Calculated properties

PtNiSi₂(110) surface (space group P4mm), 4.6 Å film by vdW-DF2 (remark: doubtful: it includes the strain energy of another functional's geometry) → γ_surf 0.31 J m⁻²
ScBC(112̄0) surface (space group P6₃/mmc), 5.8 Å film by DFT-r2SCAN → γ_surf 2.21 J m⁻²